Calculated properties

B2 AlSc in Pm$\bar{3}$m, +1.2% (001) biaxial strain / PET-OMAD-S (machine-learned potential) (remark: without LO-TO splitting) / top optical phonon 288 cm⁻¹